Computed values

crystal & space group & system & method & remark & result \\
\hline
WNi3P4 & C2/m & - & r2SCAN+rVV10 & - & ΔH_f -0.39 eV/atom \\
Ti6Pt2CN & R-3 & - & r²SCAN & - & mass per unit volume 8.41 g/cm3; E_compound − E_competing phases 0 meV/atom; atomisation energy per atom 6.33 eV/atom; DOS at the Fermi level 0.61 per eV per atom \\
CaSc2Si2 & Cmmm & - & r²SCAN & - & total magnetic moment per atom 0.00 μ_B/atom \\
Rb4Ti2NH2OF15 & P1 & - & GW (G₀W₀@r2SCAN) & - & calculated bandgap 8.05 eV \\
YNiNbO5 & P-1 & - & r2SCAN+U & - & mass per unit volume 5.60 g/cm3; E_compound − E_competing phases 84 meV/atom \\
Al3B2 & C2/m & - & r²SCAN & - & total magnetic moment per atom 0.00 μ_B/atom \\
NiCoScF7 & P-1 & - & r2SCAN+U & - & calculated lowest direct bandgap 3.86 eV \\
Ca2PbSnTeSe3 & R3m & - & r2SCAN+rVV10 & - & incompressibility 52 GPa \\
Ag3As2 & P2/m & no spin & r2SCAN+rVV10 & - & ΔH_f 0.05 eV/atom \\
MgGaAt5 & P-1 & - & r2SCAN+rVV10 & - & mass per unit volume 6.75 g/cm3; E_compound − E_competing phases 34 meV/atom \\
Mg2GeS4 & Pnma & - & G0W0 with the Bethe-Salpeter equation (from r2SCAN) & estimated for the indirect exciton, with the direct one at 3.98 eV & calculated optical band gap (G0W0-BSE) 3.85 eV \\
Ag2AlF6 & Pnnn & - & r²SCAN & the magnetic order is undecided & max. atomic moment 0.58 μ_B; magnetization 0.10 T; energy advantage of parallel spin alignment over the best alternative arrangement 1.2 meV per magnetic atom \\
Ag2ScRuO5 & P2/c & - & r²SCAN & - & mean atomic volume 14.3 Å^3/atom \\
LaRh & P63/mmc & - & r²SCAN & - & mean atomic volume 24.8 Å^3/atom \\
Fe21Ga7O40 & P1 & - & r²SCAN & - & mean atomic volume 10.7 Å^3/atom \\
BaSn2AsN & P21/c & - & r²SCAN & - & total magnetic moment per atom 0.00 μ_B/atom \\
CsRb3CaCr3Br6Cl6 & P1 & - & r2SCAN+rVV10 & - & incompressibility 24 GPa \\
Hg2CdSeS2 & Cmc21 & (1 1 0) facet & r2SCAN+rVV10 & - & γ_surf 0.34 J/m2 \\
Zn2SnAs2Po & P3m1 & - & r2SCAN+rVV10 & - & mean atomic volume 26.9 Å^3/atom \\
Co3RhSi2 & Pmn21 & - & r²SCAN & the magnetic order is undecided & max. atomic moment 1.27 μ_B; magnetization 0.52 T; absolute value of the spin polarization at E_F 29 %; energy advantage of parallel spin alignment over the best alternative arrangement 1 meV per magnetic atom \\
Ti3Nb2Sb & P3c1 & - & r²SCAN & - & calculated bandgap 0.00 eV \\
Ti6Ge & C2/c & - & r²SCAN & the magnetic order is undecided & total magnetic moment per atom 0.00 μ_B/atom \\
Ni3PdSb3 & Cmcm & - & r2SCAN+rVV10 & - & mean atomic volume 16.5 Å^3/atom \\
NiMn2Te4 & P21/c & - & r2SCAN+rVV10 & - & incompressibility 21 GPa \\
Lu3CuO5 & P63/mcm & - & r²SCAN & - & mean atomic volume 11.4 Å^3/atom \\
Mo2FeCoPt4 & P4/mmm & - & r²SCAN & the magnetic order is undecided & max. atomic moment 3.42 μ_B; magnetization 0.00 T; absolute value of the spin polarization at E_F 0.00 %; energy advantage of parallel spin alignment over the best alternative arrangement -4 meV per magnetic atom \\
Rh2Sn6Ge & Pcca & - & r²SCAN & - & calculated bandgap 0.00 eV \\
LaNiSn & Pnma & - & r²SCAN & - & total magnetic moment per atom 0.00 μ_B/atom \\
Hf5Ti2B2 & P-6m2 & - & r²SCAN & - & ΔH_f -0.33 eV/atom \\
Fe7V3O16 & Cm & - & r2SCAN+U & - & rigidity modulus 71 GPa; modulus of elasticity 186 GPa \\
Ag2ZnPtO4 & P2/c & treated as non-magnetic & r²SCAN & - & ΔH_f -0.78 eV/atom \\
B14Se5 & P21/m & - & HSE & - & calculated bandgap 2.98 eV \\